crystal	symmetry	theory	remark	result
amorphous AlErO$_{3}$/GaN gate stack	-	dielectric-dependent PBE0	a learned potential made the glass; 4f levels left out	theoretical insulator gap 6.38 eV
Al(111) covered by ZrNi$_{3}$(10$\bar{1}$1)	-	r²SCAN+rVV10	-	work of separation 4.65 J/m²; shortest distance across 2.32 Å; contact potential 0.569 eV
Ge(110) covered by SrHCl(001), lattice match 3	-	r²SCAN+rVV10	-	work of separation 0.186 J/m²; shortest distance across 3.19 Å; interface dipole -0.0808 eV
ScS(100) deposited on triclinic HfZrO$_{4}$(001) [baddeleyite (001)]	-	r²SCAN+rVV10 with HSE06 band edges	this method failed a lab check: a barrier's change between two metals on one substrate	electron barrier 0.388 eV; hole barrier 4.98 eV
cubic CuI(110) on a Si(110) substrate, lattice match 2	-	r²SCAN+rVV10 with HSE06 band edges	-	valence offset (film less substrate) -0.205 eV; conduction offset (film less substrate) 1.24 eV
amorphous Nb$_{0.7}$Ge$_{0.3}$O$_{2.35}$/4H-SiC gate stack	-	dielectric-dependent PBE0	a learned potential made the glass	theoretical insulator gap 5.84 eV
ThOTe(001) on a monoclinic Ga$_{2}$O$_{3}$(100) substrate	-	r²SCAN+rVV10 with HSE06 band edges	-	valence offset (film less substrate) 2.28 eV; conduction offset (film less substrate) -1.35 eV
Bi$_{2}$Ir$_{2}$O$_{7}$(111) deposited on La$_{2}$O$_{2}$S(0001)	-	r²SCAN+rVV10 with HSE06 band edges	this method failed a lab check: a barrier's change between two metals on one substrate	electron barrier 2.60 eV; hole barrier 1.49 eV
trigonal SiO$_{2}$(01$\bar{1}$1) covered by ScF$_{3}$(110)	-	r²SCAN+rVV10	-	shortest distance across 1.61 Å
P-3m1 BaMg2Bi2(0001) on Pm-3m BaSnO3(110), fit 2	-	r²SCAN+rVV10	-	work of separation 1.30 J/m²; shortest distance across 1.90 Å; interface dipole -1.12 eV
Ar(100) on a ZnP$_{2}$(001) substrate	-	r²SCAN+rVV10 with HSE06 band edges	-	valence offset (film less substrate) -5.84 eV; conduction offset (film less substrate) 2.45 eV
KNO$_{3}$(11$\bar{2}$0) covered by HfS$_{2}$(0001)	-	r²SCAN+rVV10	-	work of separation 0.196 J/m²; shortest distance across 3.05 Å; interface dipole 0.00552 eV
bilayer with CH on top of MoSe$_{2}$	-	r²SCAN+rVV10	-	binding energy 15.3 meV/Å²; spacing 2.84 Å; interface dipole -0.0953 eV
CaTe(100) on a BeO(11$\bar{2}$0) substrate	-	r²SCAN+rVV10 with HSE06 band edges	-	valence offset (film less substrate) 4.16 eV; conduction offset (film less substrate) -3.41 eV
Fm-3m Pt(100) on I-42d AgInS2(110)	-	r²SCAN+rVV10 with HSE06 band edges	this method failed a lab check: a barrier's change between two metals on one substrate	electron barrier 0.229 eV; hole barrier 1.22 eV
Ge/SiGe (Ge content 81.25%) interface, coherently strained to (001)-oriented Si$_{0.25}$Ge$_{0.75}$	-	HSE06 + spin-orbit coupling	-	electron barrier from the first layer into the second 0.0348 eV; hole barrier from the first layer into the second 0.194 eV; theoretical first layer's gap 0.704 eV; theoretical second layer's gap 0.932 eV
Mg$_{3}$P$_{2}$(110) covered by Au(110)	-	r²SCAN+rVV10	-	shortest distance across 2.36 Å; interface dipole 0.875 eV
HfN$_{3}$Sc$_{2}$	#164	DFT (r2SCAN)	-	energy of formation -2.16 eV/atom
Ni2Rh	Cmcm	DFT (r2SCAN)	-	energy of formation 0.01 eV/atom
WO$_{3}$(001) covered by NdN(100)	-	r²SCAN+rVV10	-	work of separation 0.852 J/m²; shortest distance across 2.53 Å; interface dipole -2.57 eV
interface between Rh(111) and Zr-ended CaZrO$_{3}$(010)	-	r²SCAN+rVV10	this method failed a lab check: a work of adhesion's change between two substrates	work of separation 1.63 J/m²; work of adhesion (at most twice the metal's surface energy) 1.63 J/m²; contact angle 113 degrees
cubic HfO$_{2}$(110) on a ThS$_{2}$(011) substrate	-	r²SCAN+rVV10 with HSE06 band edges	-	valence offset (film less substrate) -2.49 eV; conduction offset (film less substrate) 1.30 eV
Fddd Sc2Se3(001) on F-43m GaAs(110)	-	r²SCAN+rVV10	-	work of separation 1.03 J/m²; shortest distance across 2.50 Å; interface dipole -0.323 eV
Pm-3m MgAg(110) on Fddd TiSi2(111), fit 3	-	r²SCAN+rVV10	-	work of separation 1.62 J/m²; shortest distance across 2.43 Å; contact potential -0.403 eV
Fm-3m Au(111) on C2/c Lu2SiO5(11-1)	-	r²SCAN+rVV10	-	shortest distance across 2.25 Å; interface dipole 1.17 eV
Mo0.75W0.25Se2 on PtSeS	-	r²SCAN+rVV10 with HSE06 band edges	this method failed a lab check: barrier for holes	hole barrier from the lower sheet into the upper -1.09 eV
TiAlN$_{2}$(001) [rock salt (100)] deposited on Sr$_{3}$GeO(010)	-	r²SCAN+rVV10 with HSE06 band edges	this method failed a lab check: a barrier's change between two metals on one substrate	electron barrier 0.705 eV; hole barrier -0.0479 eV
ferroelectric orthorhombic HfO$_{2}$(100) on a Ge$_{2}$As$_{2}$Te$_{5}$(0001) substrate	-	r²SCAN+rVV10 with HSE06 band edges	-	valence offset (film less substrate) -3.15 eV; conduction offset (film less substrate) 2.44 eV
NiGe(101) deposited on Sr$_{4}$P$_{2}$O(110)	-	r²SCAN+rVV10 with HSE06 band edges	this method failed a lab check: a barrier's change between two metals on one substrate	electron barrier 1.38 eV; hole barrier 0.522 eV
interface between Zn(0001) and BaO-ended BaZrO$_{3}$(001)	-	r²SCAN+rVV10 with HSE06 band edges	-	electron barrier 1.58 eV
AlGaN (Al content 37.5%)/AlGaN (Al content 18.75%) interface, coherently strained to (0001)-oriented GaN	-	HSE06 + spin-orbit coupling	this method failed a lab check: barrier for holes	hole barrier from the first layer into the second -0.0890 eV
I4/mmm La2BiO2(103) on P-62m Pd2Si(10-10)	-	r²SCAN+rVV10	-	shortest distance across 1.66 Å; contact potential -1.07 eV